Computed values

According to transition-state theory on r2SCAN+rVV10, the etch step Cl2(g) → Cl (held as an anion, near the surface but with no covalent bond to it) + Cl (on the site's own Si and its neighbour Ge), with the surface's Si-Ge (the named bond) parted (the first reaction of Cl2 near the Si-Ge dimer bond of (*Ge)2(*GeCl)SiCl; Ge in place of three of the site's Si neighbours) on Si(100) 2×1 with both atoms of every dimer bearing one Cl (surface unit cell of 1.18 nm²) (remark: this method missed its lab check on barriers; another bond may react more easily) has a log10 of the rate of crossing the barrier in s⁻¹ (from the gas at 1 Torr, per free site, 25 °C) of -4.9, a log10 of the rate of crossing the barrier in s⁻¹ (from the gas at 1 Torr, per free site, 250 °C) of -1.7, a log10 of the rate of crossing the barrier in s⁻¹ (from the gas at 1 Torr, per free site, 600 °C) of 0.1, a log10 of the rate constant of crossing the barrier in s⁻¹ (from the adsorbed state, 25 °C) of 1.8 and a log10 of the rate constant of crossing the barrier in s⁻¹ (from the adsorbed state, 250 °C) of 6.1.
At the transition-state theory on r2SCAN+rVV10 level, the etch step (*O)2SiF2 + ClF3(g) → (*O)SiF3 + *OClF2 (ClF3 breaking the Si-O back bond; once the site has reacted with 1 HF) on α-cristobalite SiO₂(101) surface with a coverage of 4.9 F/nm² (1.63 nm² supercell) (remark: this method missed its lab check on barriers; a lower path may exist) shows a log10 of the rate of crossing the barrier in s⁻¹ (from the gas at 1 Torr, per free site, 25 °C) of -7.9, a log10 of the rate of crossing the barrier in s⁻¹ (from the gas at 1 Torr, per free site, 250 °C) of -4.4, a log10 of the rate of crossing the barrier in s⁻¹ (from the gas at 1 Torr, per free site, 600 °C) of -2.3, a log10 of the rate constant of crossing the barrier in s⁻¹ (from the adsorbed state, 25 °C) of -2.0, a log10 of the rate constant of crossing the barrier in s⁻¹ (from the adsorbed state, 250 °C) of 3.6 and a log10 of the rate constant of crossing the barrier in s⁻¹ (from the adsorbed state, 600 °C) of 6.5.